DFT results

dangling bond on an N atom bonded to three Ga, near the Al2SiO5–GaN(0001) interface, in the GaN, 1.2 Å away from interface 2 with Al2SiO5, nitrogen face (000-1) | hybrid DFT (HSE06) (remark: one site in one model; this method failed its lab check on Si and SiC) | transition level above valence band of amorphous Al2SiO5 (0/-1) 2.60 eV | transition level below conduction band of amorphous Al2SiO5 (0/-1) 3.11 eV